First-principles data

rubidium niobium oxide (Rb₃NbO₈) (I-42m, no. 121)
functional: PBEsol+DMFT
highest long-lived on-site d-electron moment in the paramagnetic (PM) phase: 0.049 μB
maximum instantaneous local moment of a d shell: 1.301 μB

intermetallic CoNi₄Cu₃ (P2/m, no. 10), -1% biaxial strain in the (001) plane
functional: PBEsol+DMFT
highest long-lived on-site d-electron moment in the paramagnetic (PM) phase: 1.153 μB
maximum instantaneous local moment of a d shell: 1.672 μB
QP mass enhancement: 2.474

SnVS4 (P-3m1)
functional: PBEsol+DMFT
highest long-lived on-site d-electron moment in the paramagnetic (PM) phase: 0.955 μB
maximum instantaneous local moment of a d shell: 1.919 μB
QP mass enhancement: 1.883

BaLuCuAlO₅ (P4mm, no. 99)
functional: PBEsol+DMFT
highest long-lived on-site d-electron moment in the paramagnetic (PM) phase: 0.399 μB
maximum instantaneous local moment of a d shell: 0.845 μB
QP mass enhancement: 3.435

lanthanum rhodium palladium arsenide (La₂Rh₄PdAs₃) (P-4m2, no. 115)
functional: PBEsol+DMFT
highest long-lived on-site d-electron moment in the paramagnetic (PM) phase: 0.048 μB
maximum instantaneous local moment of a d shell: 1.211 μB
QP mass enhancement: 1.075

scandium palladium antimonide (Sc₂PdSb₃) (P-4m2, no. 115), -0.75% biaxial strain in the (001) plane
functional: PBEsol+DMFT
highest long-lived on-site d-electron moment in the paramagnetic (PM) phase: 0.016 μB
maximum instantaneous local moment of a d shell: 0.691 μB
QP mass enhancement: 1.004

Ba2PtNi3 (R-3m), -2% uniaxial strain along [0001]
functional: PBEsol+DMFT
highest long-lived on-site d-electron moment in the paramagnetic (PM) phase: 0.079 μB
maximum instantaneous local moment of a d shell: 0.925 μB
QP mass enhancement: 1.387

vanadium germanide (VGe) (P2₁3, no. 198)
functional: PBEsol+DMFT
highest long-lived on-site d-electron moment in the paramagnetic (PM) phase: 0.206 μB
maximum instantaneous local moment of a d shell: 1.911 μB
QP mass enhancement: 1.297

NbW2Pt2Al4 (C222), at 8 GPa
functional: PBEsol+DMFT
highest long-lived on-site d-electron moment in the paramagnetic (PM) phase: 0.173 μB
maximum instantaneous local moment of a d shell: 1.748 μB
QP mass enhancement: 1.032

intermetallic FePt₄Zn (P4/mmm, no. 123), -4.5% biaxial strain in the (001) plane, other dimensions held
functional: PBEsol+DMFT
highest long-lived on-site d-electron moment in the paramagnetic (PM) phase: 2.248 μB
maximum instantaneous local moment of a d shell: 2.608 μB

Mo2GaC MAX phase (P63/mmc)
functional: PBEsol+DMFT
highest long-lived on-site d-electron moment in the paramagnetic (PM) phase: 0.115 μB
maximum instantaneous local moment of a d shell: 1.747 μB
QP mass enhancement: 1.096

YFeIn (C2/m), at 4 GPa
functional: PBEsol+DMFT
highest long-lived on-site d-electron moment in the paramagnetic (PM) phase: 0.633 μB
maximum instantaneous local moment of a d shell: 1.854 μB
QP mass enhancement: 1.758

Zr2PdSi2 (Immm)
functional: PBEsol+DMFT
highest long-lived on-site d-electron moment in the paramagnetic (PM) phase: 0.023 μB
maximum instantaneous local moment of a d shell: 0.794 μB
QP mass enhancement: 1.005

NbGeO4 (Cmmm), +1% biaxial strain in the (001) plane
functional: PBEsol+DMFT
highest long-lived on-site d-electron moment in the paramagnetic (PM) phase: 0.158 μB
maximum instantaneous local moment of a d shell: 1.430 μB
QP mass enhancement: 1.148

intermetallic Ru₃PtNi₂ (Pmma, no. 51)
functional: PBEsol+DMFT
highest long-lived on-site d-electron moment in the paramagnetic (PM) phase: 0.260 μB
maximum instantaneous local moment of a d shell: 1.598 μB
QP mass enhancement: 1.357

palladium silver selenide (Pd₅AgSe) (P4/mmm, no. 123)
functional: PBEsol+DMFT
highest long-lived on-site d-electron moment in the paramagnetic (PM) phase: 0.024 μB
maximum instantaneous local moment of a d shell: 0.713 μB
QP mass enhancement: 1.065